Computed values

Formula; Symmetry; System; Theory; Remark; Result
ruthenium aluminide (RuAl); Pm-3m, No. 221; 0.2 at.% excess Ru; PBEsol + dilute-defect thermodynamics; "the same calculation in r2SCAN missed its lab check on diffusion in compounds; uses lower magnetic states in which it wasn't relaxed"; "effective activation energy at 300 °C of diffusion by the Al vacancy, formation plus migration 4.74 eV; effective activation energy at 300 °C of diffusion by the Ru vacancy, formation plus migration 4.38 eV; effective activation energy at 300 °C of diffusion by the Al antisite-vacancy pair, formation plus migration 6.73 eV; effective activation energy at 300 °C of diffusion by the Ru antisite-vacancy pair, formation plus migration 4.02 eV; effective activation energy at 300 °C of diffusion by the Ru interstitial, formation plus migration 5.02 eV"
As in place of one Si atom 5.1 Å below the Si-terminated C49-TiSi2(021) surface; -; axes a < c < b; r2SCAN+rVV10 on rescaled rev-vdW-DF2 geometries; "the same calculation in rev-vdW-DF2 missed its lab check on pure metals; the real surface would probably be partly covered by its own adatoms"; substitution energy (As taken from gaseous AsH3 minus 3/2 H2, Si returned to solid Si) -0.38 eV
low-density a-InGaZnO4 model with ρ = 5.53 g·cm⁻³; -; O atom (bonded to 1 In, 1 Ga and 2 Zn at 1.91 to 2.41 Å), defect-free, quenched sample 6; LAK on r2SCAN geometries; "such values missed their lab check; a learned potential made the glass"; quadrupole coupling C_Q of ¹⁷O 2.54 MHz
In3AlAs4; P-43m; Ta on In's site, an ordered alloy, with the pure elements as reservoirs; HSE; "a hybrid suits this metal reservoir poorly; not checked against measurements"; "formation energy with Fermi level in mid gap 1.63 eV; most stable charge with Fermi level in mid gap 1 e; formation energy with Fermi level at valence band top (charge +2) 0.79 eV; formation energy with Fermi level at valence band top (charge +1) 1.11 eV; formation energy with Fermi level at valence band top (charge 0) 1.96 eV"
TiF4 + SiH2Cl2 → TiClF3 + SiH2ClF (gas-phase ligand exchange); -; -; CCSD(T)//ωB97X-D3(BJ); not checked against measurements; reaction enthalpy at 298 K -24.0 kJ/mol
alpha-quartz silica; P3_221, No. 154; N_O-Li_i, charge 0; r²SCAN; -; "Bader charge of O (one atom 3.2 Å from the defect's centre) -1.62 e; Bader charge of Si (mean over 2 atoms 3.4 Å from the defect's centre) 3.23 e; Bader charge of O (one atom 3.6 Å from the defect's centre) -1.62 e; Bader charge of Si (one atom 3.6 Å from the defect's centre) 3.23 e; Bader charge of O (one atom 3.8 Å from the defect's centre) -1.62 e"
surface reaction NbCl2_ads + H_ads → NbCl_ads + HCl_ads on Si-terminated NbSi2(10-12); -; -; harmonic transition-state theory on rev-vdW-DF2; "this method missed its lab check on barriers; the surface itself rearranges"; "log10 of the forward rate constant in s⁻¹ (200 °C, per site at unit coverages) -2.8; log10 of the forward rate constant in s⁻¹ (300 °C, per site at unit coverages) 0.2; log10 of the forward rate constant in s⁻¹ (400 °C, per site at unit coverages) 2.3"
La3HfBi5; P63/mcm; r2SCAN structure; r²SCAN; without dispersion, so weakly bound layers or chains may lie too far apart; mean Fermi velocity 7.50 ×10⁵ m/s